1. the reaction Hf(N(CH3)2)3Cp(g) + SiH4(g) → HfSi(s) + 4 C2H4(g) + 3 HCN(g) + 4 H2(g): r2SCAN+rVV10//rev-vdW-DF2 (remark: this method missed its lab check, putting depositions too far uphill) electronic energy of reaction 8.90 eV, Gibbs reaction energy at 200 °C, all gases at 1 bar each 1.74 eV, Gibbs reaction energy at 300 °C, all gases at 1 bar each 0.44 eV, Gibbs reaction energy at 400 °C, all gases at 1 bar each -0.85 eV